First-principles data

HfTiO4 (I41md), +1.2% uniaxial strain along [001]; rev-vdW-DF2; energy relative to the unstrained structure 1.883 meV/atom; σ_uniaxial (tensile > 0) 4.502 GPa
PtLi2O3 (C2/m, monoclinic), +2.25% uniaxial strain along [100], other dimensions held; r2SCAN; energy relative to the unstrained structure 3.310 meV/atom; σ_uniaxial (tensile > 0) 5.011 GPa
KNaPb2Br6 (R3), +2.4% uniaxial strain along [1-100], other dimensions held; PBEsol; energy relative to the unstrained structure 1.667 meV/atom; σ_uniaxial (tensile > 0) 0.625 GPa
Sr4Sb2O (I4mm, tetragonal), -1.2% biaxial strain in the (001) plane; r2SCAN; energy relative to the unstrained structure 2.675 meV/atom; average in-plane stress (tensile positive) -1.183 GPa
RhIrBaO6 (P312, trigonal), +1% uniaxial strain along [0001]; HSE06; energy relative to the unstrained structure 0.388 meV/atom; σ_uniaxial (tensile > 0) 0.850 GPa
InScN2 (P-4m2, tetragonal), +1.5% uniaxial strain along [001]; r2SCAN; energy relative to the unstrained structure 0.777 meV/atom; σ_uniaxial (tensile > 0) 1.195 GPa
monoclinic AgCNS, +3% shear strain between [010] and [100]; r2SCAN (remark: doubtful: it relaxed to a cell whose proportions differ from the given one's by over 8%); energy relative to the unstrained structure 0.764 meV/atom; shear stress component 0.450 GPa
AlGaScN3 (I4mm, tetragonal), +4.5% biaxial strain in the (110) plane; PET-MAD-S 1.6+D3(BJ) (machine-learned potential); energy relative to the unstrained structure 44.08 meV/atom; average in-plane stress (tensile positive) 14.16 GPa
Mg2HgZnTe4 (Pmm2), +1.6% biaxial strain in the (100) plane; r2SCAN+D3(BJ); energy relative to the unstrained structure 3.777 meV/atom; average in-plane stress (tensile positive) 1.169 GPa
zinc-blende BeS (F-43m), +2% uniaxial strain along [110]; r2SCAN+D3(BJ); energy relative to the unstrained structure 2.930 meV/atom; σ_uniaxial (tensile > 0) 3.377 GPa
ZnMgO2 (P-4m2, tetragonal), +1% biaxial strain in the (001) plane; r2SCAN; energy relative to the unstrained structure 0.611 meV/atom; average in-plane stress (tensile positive) 0.927 GPa
hcp Fe (P63/mmc), -0.75% biaxial strain in the (11-20) plane; PET-OMat-S (machine-learned potential); energy relative to the unstrained structure 1.513 meV/atom; average in-plane stress (tensile positive) -3.432 GPa
Y2CS (R3m, rhombohedral), -2.25% biaxial strain in the (11-20) plane, other dimensions held; PET-OMAD-S (machine-learned potential); energy relative to the unstrained structure 16.01 meV/atom; average in-plane stress (tensile positive) -6.479 GPa
In4NP3 (R3m, rhombohedral), +3% biaxial strain in the (0001) plane, other dimensions held; PET-OMAD-S (machine-learned potential); energy relative to the unstrained structure 20.11 meV/atom; average in-plane stress (tensile positive) 4.394 GPa
GaNaO2 (I-42d, tetragonal), -3% biaxial strain in the (100) plane, other dimensions held; LDA; energy relative to the unstrained structure 14.75 meV/atom; average in-plane stress (tensile positive) -6.424 GPa
Al5As2Sb3 (I-4m2), +2% biaxial strain in the (001) plane; PET-OMAD-S+D3(BJ) (machine-learned potential); energy relative to the unstrained structure 5.186 meV/atom; average in-plane stress (tensile positive) 1.579 GPa